DFT results

TlO$_{4}$Cl in F$\bar{4}$3m by r2SCAN meta-GGA => electron effective mass 0.80 m_e
GaAl$_{2}$Sb$_{3}$ in Imm2, +2% uniaxial strain along [010] by DFT (PBE) => electron effective mass 0.04 m_e